DFT results

HSE06 run on Be(NH3)2F2 in P21/c finished: calculated least direct gap = 8.15 eV, calculated band gap with spin-orbit coupling = 8.15 eV